Calculated properties

Within r2SCAN, C on Si's site next to F on C's site in 4H-SiC [P63mc] (4H polytype, charge -3, on the Si site with 4 C at 1.89 to 1.90 Å) (remark: such values missed their lab check) is found to have an initial-state Si 2p binding-energy shift from the perfect crystal (one atom 3.7 Å from the defect's centre) of -1.62 eV.